Calculated properties

| Compound | Symmetry | Case | Functional | Calculated energy band gap [eV] | experiment |
|---|---|---|---|---|---|
| magnesium phosphide | #224 | +1.5% biaxial strain parallel to (111), zero out-of-plane strain | HSE06@PBE | 1.7 | unstrained Mg3P2 (Ia-3): band gap = 1.6 eV (approximate value) |
| willemite-II silicon nitride | #220 | pressurized to 8 GPa | PBE0@PBE | 6.3 | Si3N4 (amorphous) at ambient pressure: band gap = 5.0 eV (approximate value) |
| ZrMoN2 | #164 | ε_[1-100] = +2%, uniaxial | LDA | 0.0 | - |
| monoclinic silver carbonate | - | - | rVV10 | 0.4 | band gap = 2.5 eV (monoclinic) |
| TiTaNb2Ru4 | #38 | pressurized to 6 GPa | LDA | 0.0 | - |
| AlB3N2As2 | #25 | pressurized to 2 GPa | HSE06@PBE | 0.9 | - |
| ordered Mg0.25Cd0.75O | #156 | - | GW (G0W0 from PBE) | 0.6 | - |
| In5Al2N7 | #5 | under biaxial strain of -0.8% in the (001) plane | rev-vdW-DF2 | 0.6 | - |
| wurtzite aluminum antimonide | - | - | GW (G0W0 from PBE) | 1.6 | AlSb (F-43m): band gap = 1.65 eV (indirect) |
| PbSi3C2Ge2 | #156 | - | rSCAN | 0.0 | - |
| ScAl3O6 | #6 | - | rSCAN | 3.5 | - |
| ordered Hf0.5Zr0.5S2 | #125 | - | PBE | 0.8 | - |
| TiTa | #123 | - | SCAN | 0.0 | - |
| ScInN2 | P4/mmm | - | rev-vdW-DF2 | 0.3 | - |
| CoNiF4 | Cmmm | - | PBE | 0.6 | - |
| MgPb5Se3Te3 | #156 | - | PBE | 0.7 | - |